First-principles data

Calculations on a freestanding sheet of AgSeO₃ (P2₁/m, monoclinic) (N = 2 layers) with HSE03 yield a theoretical band gap of 0.00 eV.

Calculations on a sheet of Zr2PS2 (R-3m) (1 layer) with HSE06+D3(BJ) yield a density of states within about 0.2 eV of the Fermi level of 0.308 states/eV per atom.

Calculations on NbW<sub>2</sub>S<sub>3</sub>Se<sub>3</sub> (P3m1) with optB86b-vdW yield a density of states within about 0.4 eV of the Fermi level of 0.265 states/eV per atom.

With DFT-r2SCAN, we obtain for neutral carbon in an interstitial position in bcc sodium (supercell of 32 atoms) (remark: doubtful) a density of states within about 0.4 eV of the Fermi level of 0.507 states/eV per atom.

Calculations on the neutral scandium vacancy in Sc<sub>4</sub>Os<sub>7</sub>Ge<sub>6</sub> (Im-3m) (34-atom cell, chemical potentials of the pure elements) with PET-OMAD-S (machine-learned potential) yield a formation energy of 4.24 eV.

Calculations on lead orthogermanate (Fddd) with DFT-r2SCAN yield an electron effective mass of 0.54 m_e.

Calculations on the (110) facet of BSi<sub>2</sub>P (I-42d) (film 5.3 angstroms in thickness) with r2SCAN+D4 yield a theoretical band gap of 0.00 eV.

Calculations on the (101) facet of Ca<sub>3</sub>Mg<sub>4</sub> (I4/mmm) (film 7.4 angstroms in thickness) with WC yield a work function of 2.14 eV.